Computed values

crystal, space group, system, theory, remark, result
AlSb (F-43m) with Te on 1.56% of the Sb sites (2.7×10²⁰ cm⁻³), -, "periodic array of neutral dopants, at the undoped r2SCAN+rVV10 lattice, no spin-orbit coupling", LAK on r²SCAN geometries, not checked against measurements, "ΔE_VBM (doped minus undoped, host cores aligned) -0.025 eV; fraction of spectral weight preserved at the valence band edge 99 %; tellurium character of the valence band edge 0.5 %; energy shift of the bottom of the conduction band on doping, with the cores of the host atoms lined up -0.033 eV; Bloch spectral weight of the CB edge 95 %; Te character of the CBM 3.1 %"
Cu, Fm-3m, "vacancy-mediated La diffusion, replacing copper, with a copper-site vacancy as its partner", r2SCAN, this method missed its lab check on differences between solutes, Q with thermal equilibrium vacancies 1.11 eV; Q at fixed vacancy concentration -0.05 eV
Mo, Im-3m, "cleavage fracture on a (100) plane decorated with Ca_Mo substitutional defects, Ca at the cleaved surface after relaxation, Ca areal density 2.52 nm⁻², i.e. 1 per 4 in-plane primitive cells, uncharged cell, interlayer spacing 1.58 Å at the cut", r2SCAN, r2SCAN probably overstates the clean faces' magnetism, QTAIM atomic charge q(Ca) 1.27 e; minimum Ca-Mo distance 3.25 angstrom; Ca height above the topmost host atom 0.99 angstrom
bare Pnma-NiSi(010) (shortest cell edge along b), -, "C atom (bonded to 3 H and B) of intact adsorbed BMe3, adsorbate coverage of 0.89 per nm²", PBEsol ΔSCF on r²SCAN+rVV10 geometries, "not checked against measurements; the thin slab distorts; the surface is metastable, as it has a lower form", "core-level C 1s binding-energy shift (relative to C bonded to 3 H and B in gaseous BMe3, after adding the adsorbate-free surface's work function) -1.52 eV"
zinc blende GaP, F-43m, Rh-for-Ga substitution, DD-RSH-CAM, less sure for a partly filled d or f shell; a charge may not be stable, (2+/+) defect level above the top of the valence band 0.02 eV; (2+/+) defect level below the bottom of the conduction band 2.30 eV
gas-phase reaction NbF5(NCMe) → NbF5 + MeCN, -, NCMe: acetonitrile, ωB97M-V//PBE0-D3(BJ), not checked against measurements, "reaction Gibbs energy, ΔrG, at T = 500 K and p = 1 bar 11 kJ mol⁻¹; reaction Gibbs energy, ΔrG, at T = 700 K and p = 1 bar -18 kJ mol⁻¹"
the gas-phase dissociation CrO2H(NMe2)⁻ → CrO2H⁻ + NMe2, -, -, ωB97M-V//ωB97X-D3(BJ), "not checked against measurements; unsure, as CCSD(T) disagrees; the double hybrid and the other functionals disagree", E_diss at 0 K 2.11 eV
the reaction CO2* → CO* + O* on Ir(211) precovered with 9.1 O per nm², -, 1.09 nm² cell, rev-vdW-DF2, "the layer has a lower arrangement that the search missed; the layer rearranges into a higher form than its reference, and a lower one may exist; the search may have missed a lower arrangement of the layer", "stretched O-C bond length in the TS geometry (bond breaking) 1.79 angstrom; magnitude of the imaginary frequency at the transition state in the rigid-slab approximation 270 1/cm; Bader charge on the adsorbate in the transition state (net) -0.80 e; ZPE correction to Ea,fwd -0.05 eV"
"bare Si(111), with adatoms and rest atoms (2×2)", -, "C atom (in CH3; bonded to 3 H, and to Si of the surface) of reacted AlMe2Cl (split into CH3AlCl (on Si) and CH3 (on Si)), coverage 0.65 per nm²", PBEsol ΔSCF on r²SCAN+rVV10 geometries, not checked against measurements; the real surface's full reconstruction is left out; other products may be lower, ΔEB(C 1s) relative to gaseous Me2AlCl (reference C bound to 3 H and Al) -1.00 eV
amorphous InGaZnO_x (In/Ga/Zn molar ratio 3/2/1), -, "O atom (bonded to 1 In and 2 Ga; 3.94 Å from the defect) at interstitial H (charge -1; as H on metal; nearest metals Ga at 1.5 Å, In at 2.3 Å, Ga at 3.4 Å, Ga at 3.7 Å and Zn at 3.8 Å)", r2SCAN, such values missed their lab check; a learned potential made the glass; usually not the lowest form at this charge; includes a lasting rearrangement of the glass, C_Q(¹⁷O) 4.80 MHz; quadrupole asymmetry parameter η 0.48
gas-phase Y(i-Pr)Cl2 → YCl2 + i-Pr, -, -, B2GP-PLYP-D3(BJ)//ωB97X-D3(BJ), not checked against measurements, bond dissociation energy at 0 K 2.54 eV
"hydroxylated monoclinic HfO2(-111), with 2.3 terminal OH and 2.3 bridging OH per nm²", -, "surface O atom (bonded to Hf, and to Zr of the adsorbate; 0.3 Å above the adsorbate-free surface's top heavy atom) beside the adsorbed product of the step O-H* + O-Zr(C5H5)(NMe2)2* → (O)2Zr(C5H5)(NMe2)* + HNMe2 (earlier: ZrCp(NMe2)3 binds at O-H and loses NMe2 as HNMe2), coverage 0.76 per nm²", HSE06 ΔSCF on r²SCAN+rVV10 geometries, "its lab check passed, but had no case like this; the product may have lower forms", "O 1s core-level binding energy (CLBE, from the surface's pre-adsorption vacuum level, aligned to one measured peak) 533.89 eV; O 1s BE shift from the substrate signal -1.31 eV"
tetragonal SrTiO3, I4/mcm, "Co on Ti's site, charge -2, spin 3/2, about Ci symmetry, nucleus: Co with 6 O at 2.05 Å, part of the defect and with the most spin", r²SCAN on HSE06 geometries, not checked against measurements; some of the distortion may be the host's own, ⁵⁹Co nuclear quadrupole coupling constant 106 MHz
the reaction WOF4* → WOF3* + F* on Si-terminated tetragonal WSi2(112) precovered with 5.6 I per nm², -, 1.24 nm² cell, optB88-vdW//rev-vdW-DF2, "the same calculation in rev-vdW-DF2 missed its lab check on clean surfaces' barriers; the surface itself rearranges; the layer has a lower arrangement that the search missed; the layer rearranges into a higher form than its reference, and a lower one may exist; may include a further rebuilding of the surface", Ea from the adsorbed reactant 1.05 eV
amorphous InGaZnO_x (In/Ga/Zn molar ratio 1/1/4), -, "Zn atom (bonded to 4 O; 3.93 Å from the defect) at an O vacancy with one H 4.2 Å away (charge -1; as H on metal; the missing O was bonded to 4 Zn; the metals nearest to the vacant site are Zn at 1.5 Å, Zn at 1.7 Å, In at 2.1 Å, Zn at 2.7 Å and Zn at 3.3 Å)", LAK on r²SCAN geometries, "such values missed their lab check; a learned potential made the glass; it may ionize in a larger cell; metals trap two of the electrons, and in HSE06 such forms are almost never as stable as charge +1", C_Q (e²qQ/h) of ⁶⁷Zn 17.1 MHz
diffusion of the pair of substitutional S and a vacancy on Si sites along the coincidence interface of tetragonal MoSi2(110) with two sheets of graphene, -, "matched at 4:13 surface cells, rotated by 13.9°, graphene strained by 2.1% and 1.8%", r²SCAN+rVV10, "the same calculation in r2SCAN missed its lab check; an idealized interface; may be too low, as the bulk's cell is small", "ΔE_seg (reference: same defect in bulk MoSi2, negative = segregation favored) -2.19 eV"
Si (Fd-3m) with Mn on 0.781% of the Si sites (3.9×10²⁰ cm⁻³), -, "periodic array of neutral dopants, at the undoped r2SCAN lattice, no spin-orbit coupling", TASK on r²SCAN geometries, not checked against measurements; its carriers are neither clearly free nor bound, net magnetisation per impurity atom 3 μB; on-site magnetic moment of manganese 3.78 μB; moment carried by the atoms neighbouring manganese -0.42 μB
a-Ga-Zn-O (cation ratio Ga:Zn = 1:1), -, "O atom (neighbours Ga at 1.83 Å (which has 4 O), Ga at 1.86 Å (4 O), Zn at 2.03 Å (4 O)), melt-quench model no. 6, without defects, 1 eV smearing, energy calibration from the experimental ZnO peak position", r²SCAN with a full core hole, such values missed their lab check; a learned potential made the glass, "O K-edge onset energy (σ = 0.25 Mb) 532.38 eV; centre of gravity of the oxygen K-edge X-ray absorption spectrum over 528–548 eV 538.83 eV; photon energy of the 1st of 4 absorption maxima at the oxygen K edge 533.8 eV; E_peak (O K-edge XAS, 2nd of 4 peaks) 536.2 eV; position of the 3rd of 4 oxygen K-edge X-ray absorption peaks 538.9 eV; O K-edge NEXAFS peak position (4th of 4) 547.4 eV"
six-coordinated surface site of ScF3(100), -, "reaction Sc(OCH3)2* + F* → Sc vacancy + ScF(OCH3)2(g) at a top Sc atom (originally bonded to 6 F), simulation cell with a 1.62 nm² cross-section parallel to the surface", ωB97M-V//r²SCAN+rVV10, not checked against measurements; includes a rearrangement of the surface; the vacancy's form may be peculiar to r2SCAN+rVV10, etch product desorption energy 4.83 eV
amorphous InGaZnO_x (In/Ga/Zn molar ratio 2/3/1), -, "Ga atom (bonded to 4 O; 3.90 Å from the defect) at an O vacancy holding one H (charge -1; as H on metal; the missing O was bonded to 1 In and 2 Ga; nearest metals In at 1.8 Å, Ga at 1.8 Å, Ga at 2.4 Å, Zn at 2.8 Å and In at 2.9 Å)", LAK on r²SCAN geometries, "such values missed their lab check; a learned potential made the glass; metals trap two of the electrons, and in HSE06 such forms are almost never as stable as charge +1", ⁷¹Ga quadrupolar coupling constant C_Q 7.2 MHz
C, Fd-3m, "Pt on C's site, in its lowest form at each charge", r2SCAN, -, "relaxation volume of the defect with charge +1, electron chemical potential at the VBM 14.2 Å3; relaxation volume of the defect with charge +1, electron chemical potential at the CBM 15.0 Å3; strain derivative of the defect formation energy, dE_f/dε, for biaxial tension in the (001) plane, q = +1, EF at the VBM -712 meV/%; rate of change of the formation energy with uniaxial-stress tensile strain along [110], q = +1, Fermi energy at the valence band edge, lowest value over orientations -393 meV/%; max ∂E_form/∂ε for [110] uniaxial stress, tension positive, maximum taken over orientations, charge state q = +1, εF = VBM -309 meV/%"
(101) ZnF2 surface, -, "reaction Zn(acac)* + F* + Sn(acac)2(g) → Zn(acac)2* + SnF(acac)(g) at a top Zn atom (originally bonded to 5 F), simulation cell with a 1.32 nm² cross-section parallel to the surface", rev-vdW-DF2//r²SCAN+rVV10, not checked against measurements; a state may be metastable, ΔE_rxn for the ligand-uptake step -0.35 eV
"Pca2₁ HfO2 with 12.5% Gd on cation sites, compensated by vacancies on 3.12% of O sites", -, "(111) film with εxx = εyy = 0% in the film plane, one Hf28Gd4O62 SQS supercell, homogeneous reversal via space group Pbcm, O atoms traversing the cation planes", r²SCAN+rVV10, not checked against measurements, "ferroelectric switching energy barrier 180.8 meV per formula unit; energy of the switched state relative to the initial state, with the dopant sites unchanged 26.0 meV per formula unit; switched charge density along c divided by two (Ps) 69.4 μC/cm2; out-of-plane spontaneous polarisation 40.3 μC/cm2"
cubic Y2O3, -, "complex formed by a Hf-for-Y substitution and a Hf-for-Y substitution, charge -1, spin 1/2, on the Y site with 6 O at a mean 2.28 Å and the Y site with 6 O at a mean 2.28 Å, about C1 symmetry, nucleus: Y with 6 O at 2.22 to 2.40 Å, 3.8 Å from the atom with the most spin", DD-PBE0 on HSE06 geometries, -, ∫(ρ↑ − ρ↓) dV over the atom's Voronoi cell 0.146 electrons